First-principles data

[r²SCAN] BiRuCa (P4/nmm, no. 129): atomic volume = 24.2 Å³ per atom
[r2SCAN+U] Nb2MnMg2O8 (C2/c, no. 15): volume increase of the Li-filled structure relative to the unfilled host = 7.9 %, average Li intercalation voltage = 0.82 V, decomposition energy after filling with lithium (negative if stable) = 120 meV per atom, lithium uptake in atoms per formula unit = 2, mean lithium binding energy at interstitial sites = 0.82 eV